DFT results

[HSE06 (relaxed in HSE06)] single F-for-O substitution in a low-density model of amorphous InGaZnO₄ at 5.24 g/cm³, at an O site originally bonded to Zn at 1.99 Å, Zn at 2.00 Å, In at 2.05 Å, In at 2.16 Å (remark: a learned potential made the glass; not checked against measurements; one site in one model; one of its charges may have a lower form; the ion has left its site, so it's more like an interstitial near a neutral vacancy; includes a lasting rearrangement of the glass): (+1/−1) CTL below the CBM = -0.47 eV